* Nb2 O8 Pb1 Sr1 (#12): HSE12s (remark: without LO-TO splitting) top zone-centre optical mode 948 cm⁻¹
* Co1 Fe2 (#164), -3% biaxial strain parallel to (0001): r²SCAN (remark: without LO-TO splitting) top zone-centre optical mode 328 cm⁻¹